{"formula": "TiWCrMn", "sg": "F-43m", "xc": "DFT-r2SCAN", "Fermi-level density of states [per eV per atom]": 0.57}
{"formula": "Ni2Pt5Cu2", "sg": "C2/m, #12", "xc": "DFT-r2SCAN", "Fermi-level density of states [per eV per atom]": 1.04}
{"formula": "Pt6ZnAl", "sg": "P4/mmm, #123", "xc": "DFT-r2SCAN", "Fermi-level density of states [per eV per atom]": 0.74}
{"formula": "KTl3Np2Te6", "sg": "C2/m, #12", "xc": "r²SCAN+rVV10", "Fermi-level density of states [per eV per atom]": 0.36}
{"formula": "ScMg4Rh5", "sg": "P4/mmm", "xc": "DFT-r2SCAN", "Fermi-level density of states [per eV per atom]": 0.43}
{"formula": "BaSrRhCu", "sg": "R3m, #160", "xc": "r²SCAN+rVV10", "Fermi-level density of states [per eV per atom]": 0.41}
{"formula": "YIrAl4", "sg": "Cmcm, #63", "xc": "DFT-r2SCAN", "Fermi-level density of states [per eV per atom]": 0.29}
{"formula": "YSc2Cu4Ge4", "sg": "Immm", "xc": "DFT-r2SCAN", "Fermi-level density of states [per eV per atom]": 0.19}
{"formula": "Ti2FeCo3", "sg": "R-3m, #166", "xc": "DFT-r2SCAN", "Fermi-level density of states [per eV per atom]": 0.94}
{"formula": "Mn3CAs", "sg": "Cmcm, #63", "xc": "DFT-r2SCAN", "Fermi-level density of states [per eV per atom]": 0.36}
{"formula": "ScRhP", "sg": "P2_1/m, #11", "xc": "DFT-r2SCAN", "Fermi-level density of states [per eV per atom]": 0.54}
{"formula": "Hf2Zn2In", "sg": "P4/mbm", "xc": "DFT-r2SCAN", "Fermi-level density of states [per eV per atom]": 0.46}
{"formula": "La2MgAlO6", "sg": "R-3, #148", "xc": "DFT-r2SCAN", "Fermi-level density of states [per eV per atom]": 0.37}
{"formula": "YNiSi", "sg": "P-6m2, #187", "xc": "DFT-r2SCAN", "Fermi-level density of states [per eV per atom]": 0.87}
{"formula": "Nb5Mo4Au", "sg": "P4/mmm", "xc": "DFT-r2SCAN", "Fermi-level density of states [per eV per atom]": 0.87}
{"formula": "EuCuIn4", "sg": "Cmcm, #63", "xc": "DFT-r2SCAN", "Fermi-level density of states [per eV per atom]": 0.34}
{"formula": "Sc4GaSnC2", "sg": "P-6m2", "xc": "DFT-r2SCAN", "Fermi-level density of states [per eV per atom]": 0.16}
{"formula": "Th2BeSiC", "sg": "P21/m", "xc": "DFT-r2SCAN", "Fermi-level density of states [per eV per atom]": 0.33}
{"formula": "La2RhTe", "sg": "R-3m, #166", "xc": "r²SCAN+rVV10", "Fermi-level density of states [per eV per atom]": 0.63}
{"formula": "MgZr5Zn4", "sg": "P4/mmm", "xc": "DFT-r2SCAN", "Fermi-level density of states [per eV per atom]": 0.24}
{"formula": "Hf8Co2Pt", "sg": "C2/m, #12", "xc": "DFT-r2SCAN", "Fermi-level density of states [per eV per atom]": 0.55}
{"formula": "HfZrSi", "sg": "Fmmm, #69", "xc": "DFT-r2SCAN", "Fermi-level density of states [per eV per atom]": 0.43}
{"formula": "CuMgSbSe3", "sg": "P2_1/m, #11", "xc": "DFT-r2SCAN", "Fermi-level density of states [per eV per atom]": 0.19}
{"formula": "ScPdSn", "sg": "P-62c, #190", "xc": "DFT-r2SCAN", "Fermi-level density of states [per eV per atom]": 0.33}
{"formula": "La2IrCu", "sg": "P4/mmm, #123", "xc": "DFT-r2SCAN", "Fermi-level density of states [per eV per atom]": 0.70}
{"formula": "SrNi2Ir3", "sg": "P6/mmm", "xc": "DFT-r2SCAN", "Fermi-level density of states [per eV per atom]": 0.94}
{"formula": "BaTiSe3", "sg": "C2221", "xc": "r²SCAN+rVV10", "Fermi-level density of states [per eV per atom]": 0.054}
{"formula": "Y5Ge4", "sg": "Cmce, #64", "xc": "DFT-r2SCAN", "Fermi-level density of states [per eV per atom]": 0.43}
{"formula": "VCrRuAl", "sg": "F-43m", "xc": "DFT-r2SCAN", "Fermi-level density of states [per eV per atom]": 0.54}
{"formula": "Ta4Nb2Zn3C3", "sg": "C2/c, #15", "xc": "DFT-r2SCAN", "Fermi-level density of states [per eV per atom]": 0.25}
{"formula": "K2Ta3WO12", "sg": "R-3m, #166", "xc": "DFT-r2SCAN", "Fermi-level density of states [per eV per atom]": 0.38}
{"formula": "Mo4Fe2Si5", "sg": "Ibam", "xc": "DFT-r2SCAN", "Fermi-level density of states [per eV per atom]": 0.67}